We ran r2SCAN+rVV10 on polar orthorhombic (Pca21) Hf0.75Zr0.25O2 with uncompensated vacancies on 1.56% of the O sites (stress-free, one quasi-random Hf24Zr8O63 cell, uniform polarization reversal with the polar and spacer layers swapping roles) (remark: not checked against measurements; another path to the same state is lower) and found that its ferroelectric switching barrier is 105.8 meV per formula unit.

We ran HSE06 (partly with r2SCAN force constants) + T-matrix on the Cu_i defect in zincblende GeSi (ordered structure, +1 charge state) (remark: not checked against measurements; the real, disordered material conducts heat much less well) and found that its phonon-scattering resonance frequency f_res is 1.9 THz.

We ran DFT (r2SCAN) on Al substituting for Ru at the coincidence interface of RuAl(110) with N-terminated TiN(111) (one antisite atom per 1.64 nm², matched at 13:21 surface cells, rotated by 11.3°, TiN strained by 1.7% and -1.2%) (remark: this method missed its lab check; an idealized interface, with no sites tried inside the TiN; the host has moments that may be an artifact) and found that its per-antisite change in the ideal work of separation (Rice–Wang), TiN fracture surface, negative if embrittling is -0.04 eV and its areal change in work of separation, antisite atom on the TiN fracture surface is 0.00 J/m².

We ran r2SCAN+rVV10 on rescaled r2SCAN geometries on O trapped at a vacancy of Ta in TaN (P-62m) (the lowest of the inequivalent Ta sites, O next to 3 Ta and 6 N, including the vacancy's formation, O taken from H2O with release of H2, removed Ta referred to the pure element) (remark: not checked against measurements) and found that its solution energy E_sol excluding zero-point energy is 3.14 eV and its impurity solution energy after r2SCAN zero-point correction is 2.95 eV.

We ran hybrid DFT (HSE06) on an undercoordinated Si site (three C neighbors, one dangling bond) to which F has been added near the boundary between Al2O3 and 4H-SiC(0001) (4H-SiC(0001) Si-face/Al2O3, interface no. 1, 0.9 Å on the semiconductor side) (remark: one site in one model; the site was built around H, so may be tight; a lower structure may be missing; not checked against measurements) and found that its passivation reaction energy E_r w.r.t. F2 molecules, with the Fermi energy at the centre of the 4H-SiC band gap (negative values exothermic) is -5.28 eV and its passivation reaction energy (negative if exothermic) from HF, releasing 1/2 H2 (Fermi level at mid-gap of 4H-SiC) is -2.37 eV.

When the Fe_Hf defect in monoclinic HfO2 (spin magnetic moments of 6 and 5 μB in charge states +2 and +1, respectively) is calculated with DD-r2SCAN (remark: the same atoms are lower as another defect; the spin is unsure; the host also self-traps holes; from an extrapolated curve; such barriers missed their lab check, and real ones can be far lower), the hole capture barrier E_b (classical, CCD, initial charge state q = +1) is 0.04 eV and the Marcus hole-capture barrier, q = +1 is 0.04 eV.

When In2AuCa (Cmcm, #63) (r2SCAN-relaxed structure, a < c < b) is calculated with PBEsol + Boltzmann transport with a constant mean free path (remark: not checked against measurements), the orbital MR (B ⊥ I, Bλ = 100 T nm, three-axis average) is 2.0 %, the orbital MR (B ⊥ I, Bλ = 1000 T nm, three-axis average) is 39 %, the longitudinal orbital MR (three-axis average, field × mean free path = 100 T nm) is 0.82 % and the longitudinal orbital MR (three-axis average, field × mean free path = 1000 T nm) is 14 %.

When the P_As defect in cubic BAs (neutral charge state) is calculated with PBEsol (partly with r2SCAN force constants) + T-matrix and Boltzmann transport (remark: the same calculation in r2SCAN missed its lab check), the κ_ph (T = 300 K, n_def = 1 × 10¹⁷ cm⁻³) is 1240 W m⁻¹ K⁻¹, the κ_L at 300 K with 1 × 10¹⁸ defects/cm³ is 1150 W m⁻¹ K⁻¹, the phonon contribution to the thermal conductivity at 300 K with 1 × 10¹⁹ defects per cm³ is 720 W m⁻¹ K⁻¹, the lattice thermal conductivity (LTC) with 1 × 10^20 defects/cm^3 at T = 300 K is 254 W m⁻¹ K⁻¹ and the lattice thermal conductivity (LTC) with 1 × 10^21 defects/cm^3 at T = 300 K is 95.5 W m⁻¹ K⁻¹.

We ran PBEsol on HSE06 geometries on Ga on Si's site next to interstitial C in diamond cubic Si (Fd-3m) (charge 0, spin 1/2, about C2v symmetry, nucleus: Si with 1 C at 1.82 Å and 3 Si at 2.33 to 2.46 Å, 1.82 Å from the atom with the most spin, mean of 2 alike) and found that its Voronoi atomic spin population ρ is 0.022 electrons.

When the Pd_i defect in Al3Pd2 (P-3m1, #164) is calculated with DFT (PBEsol) (remark: not checked against measurements), the E_f,eff (300 °C, stoichiometric composition) is 0.48 eV.

When polar orthorhombic (Pca21) Hf0.5Zr0.5O2 with Al on 6.25% of the cation sites, Sc on 6.25% of the cation sites and compensating vacancies on 3.12% of the O sites (stress-free, one quasi-random Hf14Zr14Al2Sc2O62 cell, single domain, axis 1 the long one and 3 along the polarization as counted from fluorite) is calculated with r2SCAN+rVV10 (remark: not checked against measurements; a more distorted form of the stress-free polar phase is lower), the thin-film piezoelectric coefficient d33,f along c, substrate-clamped is -7.27 pm/V.

We ran hybrid DFT (HSE06) on the N_O–Cu_i pair in alpha-quartz SiO2 (charge -1, spin 1/2, about C1 symmetry, nucleus: Cu with 1 N at 1.90 Å, 1 Si at 2.31 Å and 1 O at 2.36 Å, part of the defect and with the most spin) (remark: transition-metal guests' couplings missed their lab check; this charge is never the stable one) and found that its smallest-magnitude principal value of the ⁶³Cu hyperfine tensor is 2355 MHz, its intermediate-magnitude principal value of the ⁶³Cu hyperfine tensor is 2383 MHz, its largest-magnitude principal ⁶³Cu HFCC is 2508 MHz and its core-polarization contribution to the isotropic hyperfine coupling constant of ⁶³Cu is 13.1 MHz.